formula; space group; case; method; remark; result; lab value
orthorhombic BaSrZr2O6; Imm2; -; LMBJ; -; calculated band gap 4.54 eV; -
tetragonal NiAgIn4; P4/mmm; P = 6 GPa; AM05; -; volume per atom 19.8 Å³ per atom; -
CsAlH4; F-43m; -; LDA; -; formation energy -0.28 eV/atom; CsAlH4 (phase not stated): formation enthalpy -164.8 kJ/mol (single crystal)
berndtite (tin disulfide); P-3m1; [11-20] axis strained uniaxially by +0.8%; r2SCAN+D3(BJ); -; "strain energy 0.531 meV atom⁻¹; uniaxial stress σ (positive in tension) 0.962 GPa"; -
tetragonal InGaAl2N4; P-42m; -; LDA; -; calculated band gap 2.08 eV; -
AuSn; P6/mmm; on the lattice of CuSn; MACE-MPA-0 (machine-learned potential); -; lowest Γ-point phonon frequency excluding acoustic modes (imaginary reported as negative) -82.34 cm-1; -
tetragonal WOCl4 (tungsten oxytetrachloride); I4; (001) biaxial strain, ε = -0.5%; rVV10; -; "strain energy 0.114 meV atom⁻¹; mean in-plane stress σ_∥ (positive = tensile) -0.155 GPa"; -
rhombohedral CaBi2ZrO6; R3; -; MACE-MPA-0 (machine-learned potential); -; volume per atom 15.7 Å³ per atom; -
LaSn2Sb; P4/mmm; -; rev-vdW-DF2; -; volume per atom 27.6 Å³ per atom; -
tetragonal Ta3In; P4/mmm; -; PBEsol; doubtful; ħω_p,ab 4.089 eV; -
rhombohedral ZrTeHI; R3m; -; HSE06+D3; -; calculated band gap 1.87 eV; -
BaSrPb4Te6; C2/m; -3.6% uniaxial strain along [010]; PET-OMAD-S (machine-learned potential); -; volume per atom 35.1 Å³ per atom; -